Calculated properties

1. TlZnRuCl₆ (P312, #149): r²SCAN+rVV10 sizes of spin moments (with spin-orbit coupling, Ru) 0.70 μB
2. UMn₄Al₈ (I4/mmm, #139): r²SCAN permittivity at 633 nm (ε1) -0.48, permittivity at 633 nm (ε2) 19
3. ZrNiAuIn (F4̄3m, #216): HSE06 computed band gap 0.00 eV
4. ScRu₂IrC (P4/mmm, #123): r²SCAN formation energy -0.38 eV/atom
5. Zr3Co2NiAl3 (P-62m): r²SCAN states at the Fermi level per eV per atom of its element (Zr 4d) 0.58, states at the Fermi level per eV per atom of its element (Co 3d) 0.53, states at the Fermi level per eV per atom of its element (Ni 3d) 0.38, states at the Fermi level per eV per atom of its element (Al 3p) 0.35
6. Ruddlesden–Popper Sr₃Ru₂O₇ (Ccce, #68): r²SCAN states at the Fermi level per eV per atom of its element (Sr 4d) 0.030, states at the Fermi level per eV per atom of its element (Ru 4d) 0.93, states at the Fermi level per eV per atom of its element (O 2p) 0.13
7. Mn3Fe2Ti(PO4)6 (P1): HSE06 sizes of the largest moments within atomic spheres (Fe) 3.47 μB, sizes of the largest moments within atomic spheres (Mn) 3.31 μB
8. Rb₄CuCo₂O₇ (P1̄, #2): r²SCAN+U magnetic moment 0.00 μB/atom
9. In₃SBr₇ (P3m1, #156): r²SCAN+rVV10 distance to the next valence band 0.00 eV
10. MgZnTeSe (R3m, #160): r²SCAN+SOC valence spin splitting 0.00 meV, conduction spin splitting 0.00 meV, conduction spin splitting coefficient α 0.07 eV Å
11. CaHf(AsO4)2 (C2/m): r²SCAN bulk modulus 62 GPa
12. Gd₂TeO₆ (P2₁2₁2₁, #19): r²SCAN shifted to the HSE06 gap refractive index at 589 nm (along a) 1.96, refractive index at 589 nm (along b) 1.94, refractive index at 589 nm (along c) 1.96
13. NbFe2Ni8 (C2/m): r²SCAN shear modulus 84.8 GPa, Young's modulus 224 GPa, Poisson ratio 0.32, density 8.95 g/cm³, hydrostatic bulk modulus 206 GPa, universal anisotropy index 1.0
14. W₃Cr₃B₄ (Amm2, #38): r²SCAN states at Fermi level with spin-orbit coupling 0.43 per eV per atom, cohesive energy with spin-orbit coupling 6.14 eV/atom
15. CsH (Pm3̄m, #221): r²SCAN+rVV10 electron density of states mass 1.2 m_e, effective density of conduction states at 300 K 3.3e+19 per cm³, distance to the next conduction band 0.00 eV, hole mass 0.54 m_e, hole density of states mass 0.51 m_e, effective density of valence states at 300 K 9.2e+18 per cm³
16. CaAgTi(PO4)3 (R3c): r²SCAN bulk over shear modulus 2.45, longitudinal sound speed 7.17 km/s, transverse sound speed 3.68 km/s, mean sound speed 4.13 km/s, Debye temperature 520 K, minimum lattice thermal conductivity 1.4 W/(m K)
17. Cs₂RbTl₃Cl₆ (C2/m, #12): r²SCAN+rVV10 mean Bader basin volume (Cs) 38.5 Å³, mean Bader basin volume (Rb) 28.9 Å³, mean Bader basin volume (Tl) 33.5 Å³, mean Bader basin volume (Cl) 35.9 Å³
18. La₂NiPuO₈ (P1̄, #2): r²SCAN+U electron effective mass 1.60 m_e
19. Sc3Ag4Ge2Si2 (Immm): r²SCAN interband ε2 (0.5 eV) 31, interband ε2 (0.75 eV) 20, interband ε2 (1 eV) 18, interband ε2 (1.25 eV) 18, interband ε2 (1.5 eV) 17, interband ε2 (2 eV) 23
20. Ni₁₂SiSb₃ (P4/mmm, #123): r²SCAN absorption of a small sphere in water (400 to 700 nm) 20 μm²/μm³, absorption of a small sphere in water (700 to 1350 nm) 3.1 μm²/μm³
21. NiFe₅(PO₄)₆ (P1, #1): r²SCAN+U volume 11.8 Å³/atom
22. Na4Tl3AgO8 (C2/m): r²SCAN field gradient Vzz (Ag) -13.4 ×10²¹ V/m², field gradient's asymmetry (Ag) 0.12
23. Ba₂Ir₄GaGe₄ (Cmcm, #63): r²SCAN states at Fermi level with spin-orbit coupling 0.36 per eV per atom
24. Zr₅Rh₆Zn (Immm, #71): r²SCAN states at the Fermi level per eV per atom of its element (Zr 4d) 0.73, states at the Fermi level per eV per atom of its element (Rh 4d) 0.57, states at the Fermi level per eV per atom of its element (Zn 3d) 0.007
25. Na₂CaZn₂Se₄ (C2/m, #12): r²SCAN+rVV10 volume 24.1 Å³/atom
26. La₅GaTe₄ (I4/m, #87): HSE06 computed band gap 0.00 eV
27. ZrRuAs (Pnma, #62): r²SCAN mean Bader charge (Zr) 1.58 e, mean Bader charge (Ru) -0.68 e, mean Bader charge (As) -0.90 e
28. Sc₂HfAg (P4/mmm, #123): r²SCAN (remark: metallic, and in good metals electrons carry most of the heat) electronic thermal conductivity by Wiedemann Franz at 300 K 18 W/(m K), bulk over shear modulus 2.12, longitudinal sound speed 4.25 km/s, transverse sound speed 2.28 km/s, mean sound speed 2.55 km/s, Debye temperature 273 K, minimum lattice thermal conductivity 0.63 W/(m K)
29. La₆SiSb₂S₃ (C2/m, #12): r²SCAN+rVV10 mean Bader basin volume (La) 23.6 Å³, mean Bader basin volume (Si) 36.3 Å³, mean Bader basin volume (Sb) 41.2 Å³, mean Bader basin volume (S) 30.5 Å³
30. La₃SnTe₂ (Immm, #71): r²SCAN+rVV10 mean Bader basin volume (La) 25.0 Å³, mean Bader basin volume (Sn) 45.2 Å³, mean Bader basin volume (Te) 43.4 Å³
31. Ag₆InSb (Pmm2, #25): r²SCAN elastic constant (C11) 135 GPa, elastic constant (C12) 71.0 GPa, elastic constant (C13) 72.9 GPa, elastic constant (C22) 117 GPa, elastic constant (C23) 74.1 GPa, elastic constant (C33) 109 GPa
32. Rh5In7 (I4mm): r²SCAN reflectance (450 nm) 47 %, reflectance (550 nm) 57 %, reflectance (633 nm) 60 %, reflectance (650 nm) 61 %